We ran DFT (r2SCAN) on ScZrAs2 (R-3m) and found that its modulus of elasticity in shear is 66 GPa and its Young's modulus is 165 GPa. We ran r²SCAN+rVV10 on BaLaSbO (P4/nmm) and found that its bulk elastic modulus is 55 GPa. When ordered Ta7Te3.5Se9.5 (R3) is calculated with r²SCAN+rVV10, the formation energy per atom is -0.75 eV atom⁻¹. When stannite-type Cu2CdSiTe4 is calculated with r²SCAN+rVV10, the formation energy per atom is -0.20 eV atom⁻¹. When NaLiO (Pnma) is calculated with DFT (r2SCAN), the formation energy per atom is -1.63 eV atom⁻¹. We ran RPBE on a (001)-oriented Ti4GaGe3Sb3Te surface (P4/nmm) and found that its DFT (RPBE) adsorption energy for Cl* is -0.46 eV. When a (10-1)-oriented BaCaAgIO6 surface (Pc) is calculated with DFT (r2SCAN) (remark: perhaps lowered by a distortion), the surface energy is 0.66 J/m^2. We ran DFT (r2SCAN) on a (101)-oriented Ti5Ge4 surface (Pnma) and found that its E_vac − E_F is 4.20 eV. When LiOH (P4/nmm) (scheme: MBD-FI, parts: layers) is calculated with HSE06+TS (on r²SCAN+D4's structures), the exfoliation energy from HSE06 with the Tkatchenko–Scheffler correction is 104.4 meV/Å². We ran r²SCAN+rVV10 on BiIn3S6 (P21/m) and found that its net spin moment is 0.00 μB per atom. We ran DFT (r2SCAN) on a (0001)-oriented Ti3Au2C2 surface (R-3m) and found that its surface energy is 0.81 J/m^2. We ran DD-r²SCANH on Li2MgO2 (P-3m1) and found that its calculated electronic band gap is 8.93 eV. We ran DFT-PBEsol on Cu12Ni2SiTe12 (P1) and found that its bulk elastic modulus is 35 GPa. We ran DD-r²SCANH with spin-orbit coupling on kyawthuite (BiSbO4) (C2/c) and found that its DD-r2SCANH minimum direct gap minus fundamental gap is 0.10 eV. We ran DFT (r2SCAN) on GdIn31O48 (P1) and found that its modulus of elasticity in shear is 61 GPa and its Young's modulus is 161 GPa. When Na6Pt2Te3 (P6/mmm) is calculated with r²SCAN+rVV10, the net spin moment is 0.00 μB per atom. We ran DFT (r2SCAN) on Yb4ZrN4 (P2/m) and found that its formation energy per atom is -1.55 eV atom⁻¹. We ran evGW0 on TlInP2 (I-42d) and found that its calculated electronic band gap is 0.33 eV. We ran r²SCAN+rVV10 on GeSbTe (P3m1) and found that its formation energy per atom is -0.02 eV atom⁻¹. When Ag3TaS4 (P-43m) (elements: metals) is calculated with DFT (r2SCAN), the energy cost of the most favourable interchange of two atoms of different species is 3.32 eV. We ran DFT (r2SCAN) on Ba4Ni2Ir3In (P2/m) and found that its net spin moment is 0.00 μB per atom. When a (310)-oriented LiMg4CrF12 surface (P21212) is calculated with the study of adsorption in HSE06+D4 (starting from r²SCAN's structures), the HSE06-D4 adsorption energy of CO is -1.06 eV. We ran a learned potential, on slabs that it relaxed and DFT didn't on Ti12SiN16 (I-43m) (face: (1 0 0)) and found that its Wulff-averaged surface energy from slabs optimized by a machine learning interatomic potential without DFT relaxation is 1.70 J/m^2, its fractional contribution of the dominant facet family to the Wulff surface area, using MLFF-relaxed rather than DFT-relaxed slabs is 64 %, its flatness of the Wulff construction from slabs optimized with a machine-learned interatomic potential and not with DFT is 1, its equilibrium morphology elongation (slabs optimised with an ML potential, not with DFT) is 1, its ECS sphericity from MLFF-relaxed slabs without DFT relaxation is 0.85 and its Wulff area fraction of {100} from slabs relaxed with a machine-learned potential and not with DFT is 64 %. When a (0001)-oriented KPa2ZrP4 surface (R-3m) (a different cut) is calculated with DFT (r2SCAN), the surface energy is 0.83 J/m^2.